YTlTe2 (R-3m): theory against experiment

### Lattice constant c
| source | value | notes |
|---|---|---|
| PBEsol | 24.01 Å | calculated |
| HSE06 | 24.5 Å | calculated |
| r2SCAN | 24.46 Å | calculated |
| measured | 24.32 Å | α-NaFeO2 type |

### Density
| source | value | notes |
|---|---|---|
| r²SCAN+rVV10 | 6.68 g/cm³ | calculated |
| r2SCAN | 6.51 g/cm³ | calculated |
| PBEsol | 6.911 g/cm³ | calculated |
| HSE06 | 6.52 g/cm³ | calculated |
| measured | 6.49 g/cm³ | α-NaFeO2 type, X-ray density |

### Lattice constant a
| source | value | notes |
|---|---|---|
| PBEsol | 4.36 Å | calculated |
| r2SCAN | 4.45 Å | calculated |
| HSE06 | 4.443 Å | calculated |
| measured | 4.47 Å | α-NaFeO2 type |